KHI2 (I4/mcm) / vdW-DF-cx / C44: 3.17 GPa / Poisson's ratio ν_H in the Hill approximation: 0.290 / longitudinal sound speed in the polycrystalline material: 2.324 km/s / speed of sound (shear waves, polycrystal): 1.264 km/s / elastic-constant Debye temperature T_D: 129.8 K
K2LiGaAs2 (Cmce), (110) surface, 9.6 Å film / optB88-vdW (remark: doubtful: it includes the strain energy of another functional's geometry) / γ_surf: 0.53 J m-2